- bare NiAl(110), surface Ni atom (bonded to H, 6 Al and 4 Ni, and to Si of the adsorbate; level with the adsorbate-free surface's top heavy atom; one of 2 alike) beside intact adsorbed Si2H6, coverage 1.08 per nm²: r2SCAN on r2SCAN+rVV10 geometries (remark: partly dissociated, with a bond stretched by over 18%) Bader charge on Ni in the ground state -1.33 e, Bader atomic charge q(Ni) in the core-hole final state, hole charge counted -0.56 e
- clean NiSi(010) surface (indexed in Pnma with b as the shortest axis), surface Ni atom (bonded to 4 Si, and to Cl of the adsorbate; 0.2 Å above the adsorbate-free surface's top heavy atom) beside intact adsorbed SiH3Cl, coverage 0.89 per nm²: r2SCAN on r2SCAN+rVV10 geometries (remark: the thin slab distorts; the surface is metastable, as it has a lower form; partly dissociated, with a bond stretched by over 18%; at best metastable, as a reacted form is lower) Bader charge on Ni in the ground state -0.29 e, Bader atomic charge q(Ni) in the core-hole final state, hole charge counted 0.06 e